Simulation summary

HSE run on La5Sn3O (Fmmm), S substituting for O, 1 in 4 finished: density of states within about 0.4 eV of the Fermi level = 0.641 states/eV per atom
AM05 run on δ-Pd₂Al₃, substitutional Sn impurity at the Pd site, 1 out of 18 finished: density of states within about 0.4 eV of the Fermi level = 0.222 states/eV per atom
rev-vdW-DF2 run on Sn4S3SeTe4 (P3m1) finished: density of states within about 0.4 eV of the Fermi level = 0.317 states/eV per atom
GGA-PBEsol run on manganese(II) nitride (P4/mmm), substitutional C impurity at the N site, 1 out of 16 finished: density of states within about 0.4 eV of the Fermi level = 0.629 states/eV per atom, spin polarisation near the Fermi level = 0.83 %, net spin moment of the cell = 0.143 μB, largest spin moment on one atom = 2.482 μB